Computed values

Ca5Bi2O2 [P4/mmm]
functional: PBEsol
formation energy: -1.85 eV per atom

BaPd2Cd [Pmmn]
functional: HSE06
formation energy: -0.66 eV per atom